Computed values

With r2SCAN, we obtain for Au_Ru in RuPdGa2 (Fm-3m) (1/8 substitution) an a-axis lattice constant of 6.088 Å, a doped-site bond distance d_avg, averaged over the 8 nearest neighbours of 2.711 Å and a volume change per atom of 1.654 %.

Calculations on Mn4Fe7RhSi4 (P-43m) with PBEsol (remark: doubtful: the cell and its end members may not have kept one structure) yield a mixing energy relative to MnFe2Si and MnRh2Si in the Fm-3m structure of 17.66 meV/atom.

Calculations on neutral Va_Lu in Lu4Ru7Ge6 (Im-3m) (34-atom supercell, elemental reference states) with r²SCAN+SOC (remark: doubtful: it includes the strain energy of another functional's geometry) yield a ΔE_f of 4.69 eV.

Calculations on neutral Va_Al (site 4 of 6) in CoAl11 (P-3m1) (48-site supercell) with PBEsol (remark: doubtful) yield a total magnetization of the cell of 2.494 μ_B.